Calculated properties

| compound | symmetry | case | functional | result |
|---|---|---|---|---|
| FeKSe2 | C2/c | - | r2SCAN | highest hole effective mass in any crystal direction 5.253 m_e; energy separation to the next band at the valence band maximum 0.43 eV |
| CdGeN2 | Pca21 | start: r²SCAN | GW (G0W0 from r2SCAN) | calculated electronic band gap 2.23 eV |
| NbCu2KS4 | Ama2 | - | r2SCAN+rVV10 | V/N 22.8 A^3/atom |
| HfS2 | I41/amd | - | derived from perturbation theory for the dielectric response (r2SCAN) | highest principal index of refraction 2.98; largest principal Born effective charge of Hf 6.81 e |
| CuSc3 | P4/mmm | - | the learned potential PET-MAD, at its own relaxed structure and not DFT's | volume after relaxation with a machine learning potential 21.17 A^3/atom; MLIP formation energy (MLIP-relaxed structures) -0.106 eV atom⁻¹; formation energy with respect to competing phases, with relaxations and energies from the same ML interatomic potential 54 meV atom⁻¹ |
| SrCdSiS4 | Ama2 | - | HSE06 | calculated direct gap Eg^dir 3.94 eV |
| NiNbP | Pnma | - | r2SCAN | calculated electronic band gap 0.00 eV |
| PaNi2 | Fd-3m | - | PET-OMat, quasi-harmonic to first order, on a structure that the potential relaxed and DFT didn't | direction-averaged linear CTE at 300 K (MLIP) 16.6 ppm/°C; average linear CTE (300–1000 K, MLIP) 17.0 ppm/°C; average Grüneisen parameter at 300 K from a machine-learning potential 2.86; constant-volume temperature derivative of pressure at 300 K from a machine-learned force field 7.56 MPa/K; lattice thermal expansion coefficient (1/a)(da/dT) at 300 K with an ML potential 16.6 ppm/°C; linear thermal expansion coefficient along the b axis at 300 K from a machine-learned potential 16.6 ppm/°C |
| Hf2LiCsS5 | Cm | - | a learned potential, harmonic, on a structure that the potential relaxed and DFT didn't | lowest zone-center optical phonon frequency (MLIP, imaginary shown as negative) 31 cm⁻¹; highest Γ-point phonon frequency without LO-TO splitting (machine-learning potential) 420 cm⁻¹; phonon ω_min over cell-doubling q (ML potential, < 0 if imaginary) 17 cm⁻¹; most negative phonon frequency (MLIP, 0 if no imaginary modes) 0 cm⁻¹; highest phonon frequency from a machine-learned interatomic potential 439 cm⁻¹; mean phonon frequency ⟨ω⟩ (MLIP) 202 cm⁻¹ |
| MoTeO6 | Pc | - | r2SCAN | ρ_calc 5.50 g/cm³; ΔE vs. competing phases 26 meV atom⁻¹; cohesive energy (E_coh) 4.59 eV atom⁻¹ |
| Cs2SeCl6 | Fm-3m | - | r2SCAN+rVV10 | calculated EP at the smallest direct gap 1.60 eV |
| YLu3B4 | R-3m | - | r2SCAN | V/N 15.6 A^3/atom |
| Ta2La3N6 | I4/mmm | - | r2SCAN | magnetization M 0.00 μB/atom |
| Ba2NF | Pmmn | - | HSE06 | calculated direct gap Eg^dir 1.40 eV |
| CdCl2-type CdBr2 | - | - | the Bethe-Salpeter equation (on r2SCAN's bands) | BSE binding energy of the lowest singlet exciton 0.398 eV; ΔEST 169.8 meV |
| IrMgLi2Ge | R3m | - | r2SCAN | V/N 14.6 A^3/atom |